First-principles data

PBE gives cubic Cd₄Te₃Se (space group P4̄3m) an enthalpy of mixing ΔH_mix from the F4̄3m end members CdTe and CdSe of 10.06 meV/atom.